DFT results

XeF₂ adsorption on TiN(111) carrying a complete O overlayer in the positions of the next N plane, coverage 1.08 per nm², reacted: split into Xe (unbound) and 2 × F (on Ti), 2 Xe-F bonds opened; r²SCAN+rVV10 (remark: not checked against measurements; an idealized termination; other products may be lower); energy of reactive adsorption from the gas phase, negative for exothermic adsorption: -7.16 eV
NEt3 adsorbed on Ru(0001), with a full layer of H in fcc hollows, coverage 0.99 per nm², reacted: C6H16N (with H from the surface, unbound); rev-vdW-DF2 (remark: not checked against measurements; other products may be lower); energy of reactive adsorption from the gas phase, negative for exothermic adsorption: -0.69 eV